Computed values

YAG (yttrium aluminum garnet), interstitial chromium by DFT-HSE06 -> nearest-neighbor Cr-O distance (charge state +4) 1.74 angstrom, nearest-neighbor Cr-O distance (charge state +3) 1.81 angstrom, nearest-neighbor Cr-O distance (charge state +2) 1.88 angstrom, nearest-neighbor Cr-O distance (charge state +1) 1.91 angstrom